Simulation summary

At the DFT-r2SCAN level, orthorhombic Ta₄Ir₅Ga [No. 47] shows an average Bader charge of Ta of 1.37 e, an average Bader charge of Ir of -1.21 e and an average Bader charge of Ga of 0.57 e.

At the DFT-r2SCAN level, tetragonal Hf₂RuIr [No. 123] shows an average Bader charge of Hf of 1.67 e, an average Bader charge of Ru of -1.48 e and an average Bader charge of Ir of -1.86 e.

According to DFT-r2SCAN, CaPd2Al2 [I4/mmm] has an average Bader charge of Ca of 1.43 e, an average Bader charge of Pd of -2.35 e and an average Bader charge of Al of 1.64 e.

At the DFT-r2SCAN level, orthorhombic CrMnFe₁₄ [No. 65] shows an average Bader charge of Cr of 0.46 e, an average Bader charge of Mn of 0.22 e and an average Bader charge of Fe of -0.05 e.

At the DFT-r2SCAN level, tetragonal Rh₄Zn₃Sn [No. 123] shows an average Bader charge of Rh of -0.57 e, an average Bader charge of Zn of 0.48 e and an average Bader charge of Sn of 0.82 e.

According to DFT-r2SCAN, tetragonal Ba₂Zn₃AlGe₄ [No. 115] has an average Bader charge of Ba of 1.24 e, an average Bader charge of Zn of 0.09 e, an average Bader charge of Al of 1.34 e and an average Bader charge of Ge of -1.02 e.

At the r²SCAN+rVV10 level, tetragonal VRuBi [No. 129] shows an average Bader charge of V of 0.77 e, an average Bader charge of Ru of -0.92 e and an average Bader charge of Bi of 0.14 e.

According to r²SCAN+rVV10, C20H18CdN8O10 [P-1] has an average Bader charge of Cd of 1.45 e, an average Bader charge of C of 0.72 e, an average Bader charge of O of -1.20 e, an average Bader charge of N of -1.31 e and an average Bader charge of H of 0.37 e.